Crystal	Symmetry	Case	Method	Band gap calculated with the PBEsol functional [eV]
Zr4IrSi4	C2/m	compare: mixture	DFT-PBEsol	0.00
Ti2NiB2	#65	compare: mixture	DFT-PBEsol	0.00
Ba3FeTiN4	C2/c	compare: mixture	DFT-PBEsol	0.44
Ba2CaRuSb3	#11	compare: mixture	DFT-PBEsol	0.00